Simulation summary

crystal  symmetry  case  theory  remark  conduction-band effective mass [mₑ]
Cs₂Ge₂Cl₃I₃  P4̄m2  -  PBEsol  -  0.10
GaAlN2  P3m1  -  r2SCAN  -  0.25
ZrSi₃O₈  Cmmm  -  PBEsol  -  0.88
Sb₂Cl₃Br₃  Pm  -  PBE+D3(BJ)  doubtful  6.26
In₂NBr  R3m  -  PBEsol  -  0.08
YScIn2N4  P2/m  -  PBE  -  0.27
SnSiO₄  P2₁  -0.5% isotropic strain within the (010) plane  PBE  -  0.53
Rb₃As₅O₉  P31m  same cell size and shape as Cs₃As₅O₉  PBEsol  -  0.65
Pb₅S₂Se₂Te  I4mm  -  PBE  -  0.54
HfZn₂O₄  Fd3̄m  -  LDA  -  0.33
NbF5  I4/m  -  optB88-vdW  doubtful  2.82
As₂O₃  Fdd2  -  r2SCAN  doubtful  1.23
GeC7  P-43m  +1% biaxial strain in the (001) plane, other dimensions held  PBE  -  0.43
AlAsO₄  P3₁21  same cell size and shape as AlPO₄  r2SCAN  -  0.49
ZnMnS₂  P3̄m1  -  r2SCAN  not the ground state  0.71
AlInGa2O6  R3  -  LDA (VWN)  -  0.25